Simulation summary

Ca4SiN4 in P21/c, interstitial N | r2SCAN with HSE06 band edges (remark: further charges may be stable) | unpaired electron count at charge +3: 0.00
B1 calcium oxide, Co_Ca | r2SCAN with HSE06 band edges | unpaired electron count at charge +3: 2
RbLaW2O8 in C2/m, W vacancy, site 4i at 0.3 0 0.07 | r2SCAN with HSE06 band edges | unpaired electron count at charge -4: 0.00
Ga2Al2As2O9 in Pbam, V on As's site | r2SCAN with HSE06 band edges | unpaired electron count at charge -2: 2
GaAl2P3 in Cc, V_Al, position 4a, x/a = 0.5, y/b = 0.08, z/c = 0.5 | r2SCAN with HSE06 band edges (remark: further charges may be stable) | unpaired electron count at charge +3: 0.00 | unpaired electron count at charge -1: 2 | unpaired electron count at charge -2: 1 | unpaired electron count at charge -3: 0.00
Ba3W2O9 in R-3m, V_Ba, Wyckoff 6c, x = 0, y = 0, z = 0.21 | r2SCAN with HSE06 band edges (remark: By its imaginary polar vibration the perfect crystal would distort at 0 K, and these numbers are for the undistorted form) | unpaired electron count at charge +1: 1 | unpaired electron count at charge 0: 0.00
scheelite zirconium germanate, Nb_Zr | r2SCAN with HSE06 band edges | unpaired electron count at charge -1: 2
scheelite-type dysprosium niobate, W_Nb | r2SCAN with HSE06 band edges | unpaired electron count at charge -1: 2
Ba2LaNbO6 in C2/m, Ba_La | r2SCAN with HSE06 band edges | unpaired electron count at charge 0: 1 | unpaired electron count at charge -1: 0.00
InAl7N8 in Cm, interstitial N | r2SCAN with HSE06 band edges | unpaired electron count at charge +3: 0.00
Li4TaNb3O12 in R3, Ti_Nb, position 3a, x/a = 0, y/b = 0, z/c = 0.86 | r2SCAN with HSE06 band edges | unpaired electron count at charge +1: 0.00
tungsten trioxide in P-42_1m, O_i | r2SCAN with HSE06 band edges (remark: The perfect crystal gains by a distortion that a defect or a carrier set off in another calculation, so it is probably unstable at 0 K, and these numbers are for the undistorted form) | unpaired electron count at charge +2: 2 | unpaired electron count at charge +1: 1 | unpaired electron count at charge 0: 0.00 | unpaired electron count at charge -2: 0.00
palladium selenite in P2_1/m, Pd_i | r2SCAN+rVV10 with HSE06 band edges | unpaired electron count at charge -2: 2
indium vanadate in Cmcm, O_i | r2SCAN with HSE06 band edges | unpaired electron count at charge +2: 2
Al2Sn(BO3)2F2 in I4_1/amd, O_F | r2SCAN with HSE06 band edges | unpaired electron count at charge +1: 0.00 | unpaired electron count at charge 0: 1 | unpaired electron count at charge -1: 0.00
Sr2InTaO6 in P21/c, In vacancy | r2SCAN with HSE06 band edges | unpaired electron count at charge 0: 1 | unpaired electron count at charge -1: 0.00
Na2PdO2 in Immm, vanadium incorporated on the Pd sublattice | r2SCAN with HSE06 band edges | unpaired electron count at charge -1: 2
Al2Si2O7 in C2/c, O_i | r2SCAN with HSE06 band edges | unpaired electron count at charge +2: 2
tetragonal YOF in P4/nmm, V on Y's site | r2SCAN with HSE06 band edges | unpaired electron count at charge -4: 4
LiTlNd2Mo4O16 in C2/c, H_i | r2SCAN with HSE06 band edges | unpaired electron count at charge -1: 2
Zn4B6O13 in I-43m, N_O, position 2a, x/a = 0, y/b = 0, z/c = 0 | r2SCAN with HSE06 band edges | unpaired electron count at charge +1: 2
La4Si2O7S3 in I4_1/amd, Zr_La, Wyck. 16h, x/a = 0, y/b = 0.01, z/c = 0.34 | r2SCAN with HSE06 band edges (remark: further charges may be stable) | unpaired electron count at charge -3: 0.00
ilmenite-type calcium stannate, N_O | r2SCAN with HSE06 band edges | unpaired electron count at charge +2: 1 | unpaired electron count at charge +1: 0.00 | unpaired electron count at charge 0: 1 | unpaired electron count at charge -1: 0.00
barium metaniobate in Pbam, V_Nb | r2SCAN with HSE06 band edges | unpaired electron count at charge -1: 2
RbCu2VS4 in Ama2, F on S's site, site 4b at 0.25 0.3 0.51 | r2SCAN with HSE06 band edges (remark: further charges may be stable) | unpaired electron count at charge -1: 2
WO(P2O7) in C2/m, S on O's site, site 4i at 0.01 0 0.76 | r2SCAN+rVV10 with HSE06 band edges | unpaired electron count at charge +1: 1 | unpaired electron count at charge 0: 0.00
AuAsO4 in C2/c, O_i | r2SCAN with HSE06 band edges | unpaired electron count at charge +2: 2
alpha-Mg2V2O7 in P21/c, V vacancy, site 4e at 0.36 0.74 0.03 | r2SCAN with HSE06 band edges (remark: further charges may be stable) | unpaired electron count at charge +3: 2
Sr2ScSbO6 in P21/c, Sc vacancy | r2SCAN with HSE06 band edges | unpaired electron count at charge +2: 1 | unpaired electron count at charge 0: 1 | unpaired electron count at charge -1: 0.00
Sr4Ta2O9 in P6_3/m, W_Ta | r2SCAN with HSE06 band edges | unpaired electron count at charge -3: 2
silver permanganate in P2_1/c, V_O, Wyckoff position 4e at (0.2, 0.65, 0.09) | r2SCAN with HSE06 band edges | unpaired electron count at charge 0: 2
Ge(SeO3)2 in Pa-3, interstitial O | r2SCAN with HSE06 band edges | unpaired electron count at charge +2: 2